DFT results

tetragonal MgCN2 (I-42d) / HSE06 / calculated band gap 5.52 eV
sulvanite NbCu3S4, neutral Cu monovacancy / r2SCAN / change of the net moment by a vacancy 0.00 μB
tetragonal In2GeTe (I-42d) / r2SCAN+rVV10 / formation energy -0.21 eV/atom
tetragonal BaTe3 (P-421m) / r2SCAN+rVV10 / formation energy -1.08 eV/atom
orthorhombic MoBiO4 (Pnna), neutral Bi monovacancy, in the bismuth-rich limit / r2SCAN / formation energy 0.20 eV
tetragonal SnTe3 (210) surface (P4/mmm) / r2SCAN+rVV10 / work function 4.49 eV
Ta3MnFe8 (R3m), (10-11) surface / r2SCAN / surface energy 2.73 J/m2
CaMg5 (P-62m) / r2SCAN / formation energy -0.02 eV/atom
orthorhombic Bi2Sr2S5 (100) surface (Pnma) / r2SCAN / ionization potential 5.76 eV
orthorhombic AgGd2RbS4 (001) surface (Cmcm) / r2SCAN+rVV10 / surface energy 0.66 J/m2
hexagonal Zr2GeN (P63/mmc) / PBEsol / magnetic moment 0.00 μB/atom
orthorhombic Nb5B6 (Cmmm) / r2SCAN / formation energy -0.85 eV/atom
Hf2Zr8MnSb5 (I422), (110) surface / r2SCAN / work function 3.89 eV
tetragonal Nb4TiC4 (I4/m) / PBEsol / volume 12.0 Å³/atom
Li2SnTeO6 (Pnn2), (110) surface / HSE06, as a correction to r2SCAN+rVV10 (remark: from the mean of two faces 0.4 eV apart) / ionisation energy by HSE06 7.92 eV / electron affinity by HSE06 3.37 eV
hexagonal AgYbGe (P-62m) / r2SCAN (remark: the magnetic order is undecided) / magnetic moment 0.14 μB/atom